Calculated properties

Calculations on the strontium cerium uranium oxide Sr2CeUO6 (space group P21/c) with r2SCAN+U yield an electrons per atom (filled shells, Ce 5d) of 1.2, a band centre from the valence band top (filled shells, Ce 5d) of -4.96 eV, an electrons per atom (filled shells, Ce 4f) of 1.2, a band centre from the valence band top (filled shells, Ce 4f) of -0.43 eV, an electrons per atom (filled shells, U 6d) of 1.7 and a band centre from the valence band top (filled shells, U 6d) of -5.42 eV.
Calculations on Cl6 Fr2 Se1 (space group Fm-3m) with r2SCAN+rVV10 yield an electrons per atom (filled shells, Se 4p) of 3.0, an electrons per atom (filled shells, Cl 3p) of 5.4 and a band centre from the valence band top (filled shells, Cl 3p) of -1.41 eV.
With r²SCAN, we obtain for the cesium potassium cadmium fluoride Cs2KCdF5 (space group Immm) an electrons per atom (filled shells, F 2p) of 5.8 and a band centre from the valence band top (filled shells, F 2p) of -1.43 eV.
With r²SCAN, we obtain for the Ba-Ag-Sn compound BaAg2Sn2 (space group P4/nmm) an electrons per atom (filled shells, Sn 5p) of 3.3 and a band centre from the Fermi level (filled shells, Sn 5p) of -2.22 eV.
Calculations on the Sc-Mg-Fe compound Sc5Mg2Fe2 (space group Cmce) with r²SCAN yield an electrons per atom (filled shells, Sc 3d) of 1.9, a band centre from the Fermi level (filled shells, Sc 3d) of -1.31 eV, an electrons per atom (filled shells, Fe 3d) of 6.9 and a band centre from the Fermi level (filled shells, Fe 3d) of -2.28 eV.
With r²SCAN, we obtain for the hafnium zirconium bismuth arsenide HfZrBiAs (space group P63mc) an electrons per atom (filled shells, Bi 6p) of 3.6, a band centre from the Fermi level (filled shells, Bi 6p) of -2.93 eV, an electrons per atom (filled shells, As 4s) of 1.5, a band centre from the Fermi level (filled shells, As 4s) of -12.12 eV, an electrons per atom (filled shells, As 4p) of 3.7 and a band centre from the Fermi level (filled shells, As 4p) of -4.25 eV.
With r²SCAN, we obtain for the Au-Sn compound AuSn (space group I4/mmm) an electrons per atom (filled shells, Au 5d) of 9.6, a band centre from the Fermi level (filled shells, Au 5d) of -4.79 eV, an electrons per atom (filled shells, Sn 5s) of 1.7, a band centre from the Fermi level (filled shells, Sn 5s) of -6.95 eV, an electrons per atom (filled shells, Sn 5p) of 2.5 and a band centre from the Fermi level (filled shells, Sn 5p) of -3.42 eV.
With r²SCAN, we obtain for Gd6H2C3O (space group C2/m) an electrons per atom (filled shells, Gd 5d) of 1.9, a band centre from the Fermi level (filled shells, Gd 5d) of -2.72 eV, an electrons per atom (filled shells, Gd 4f) of 7.0, a band centre from the Fermi level (filled shells, Gd 4f) of -4.80 eV, an electrons per atom (filled shells, H 1s) of 1.2 and a band centre from the Fermi level (filled shells, H 1s) of -5.15 eV.
With r²SCAN, we obtain for the Y-Mg compound Y4Mg (space group R-3m) an electrons per atom (filled shells, Y 4d) of 2.1 and a band centre from the Fermi level (filled shells, Y 4d) of -1.02 eV.
Calculations on the Ti-V-Mo compound Ti2V2Mo (space group C2/m) with r²SCAN yield an electrons per atom (filled shells, Ti 3d) of 2.9, a band centre from the Fermi level (filled shells, Ti 3d) of -1.34 eV, an electrons per atom (filled shells, V 3d) of 3.9, a band centre from the Fermi level (filled shells, V 3d) of -1.36 eV, an electrons per atom (filled shells, Mo 4d) of 5.6 and a band centre from the Fermi level (filled shells, Mo 4d) of -2.03 eV.
With r²SCAN, we obtain for TlCuHfS3 (space group Cmcm) an electrons per atom (filled shells, S 3p) of 4.7 and a band centre from the valence band top (filled shells, S 3p) of -3.43 eV.
With r2SCAN+rVV10, we obtain for the copper indium tin selenide CuInSnSe4 (space group I-4) an electrons per atom (filled shells, Cu 3d) of 9.8, a band centre from the valence band top (filled shells, Cu 3d) of -1.58 eV, an electrons per atom (filled shells, In 5s) of 1.0, a band centre from the valence band top (filled shells, In 5s) of -6.46 eV, an electrons per atom (filled shells, In 5p) of 1.6 and an electrons per atom (filled shells, Sn 5s) of 1.3.